Calculated properties

hybrid DFT (HSE06) gives Ag1 Cd2 In1 S4 (I-42m, #121) a lowest optical-branch frequency at the BZ center (negative for an imaginary mode) of 47.42 cm-1.
PET-OMAD-S+D3(BJ) (machine-learned potential) gives carbon ditelluride (Ibam, #72) (remark: doubtful: it relaxed to a cell whose proportions differ from the given one's by over 8%) a lowest optical-branch frequency at the BZ center (negative for an imaginary mode) of 41.25 cm-1.
DFT-PBEsol gives Au3 Te4 V1 (P-43m, #215) (same cell size and shape as Ag₃VTe₄) a lowest optical-branch frequency at the BZ center (negative for an imaginary mode) of 35.88 cm-1.
DFT (r2SCAN) predicts that Ba3 O9 Sc4 (R-3, #148) has a lowest optical-branch frequency at the BZ center (negative for an imaginary mode) of 60.95 cm-1, a one-third of the trace of the high-frequency dielectric tensor of 4.325, a n_avg (long-wavelength limit, mean over directions) of 2.080 and a birefringence n_∥ − n_⊥ relative to the optic axis of 0.056.
DFT-PBEsol gives O4 Si1 W1 (I4₁md, #109) (same cell size and shape as RuWO₄) a lowest optical-branch frequency at the BZ center (negative for an imaginary mode) of -273.9 cm-1.
DFT (LDA) predicts that B1 Cd2 (P-3m1, #164) has a lowest optical-branch frequency at the BZ center (negative for an imaginary mode) of 28.82 cm-1.
r2SCAN+rVV10 gives Mo2S2SeTe (P3m1) a lowest optical-branch frequency at the BZ center (negative for an imaginary mode) of 27.00 cm-1.
PET-MAD-S 1.6 (machine-learned potential) gives Ag2 Al1 As1 S4 (P1, #1) (+1.6% (001) biaxial strain) a lowest optical-branch frequency at the BZ center (negative for an imaginary mode) of 20.38 cm-1.